Nb4SiBi2 [I4/mcm] by DFT (r2SCAN) → nearest neighbours (Si–Si) 2.47 Å, nearest neighbours (Nb–Si) 2.61 Å, nearest neighbours (Nb–Bi) 2.94 Å